Calculated properties

TlInS2 (space group I222) by vdW-DF (remark: doubtful: the cell and its end members may not have kept one structure) → ΔH_mix relative to TlS (I4/mcm) and InS (I4/mcm) 1.006 meV atom⁻¹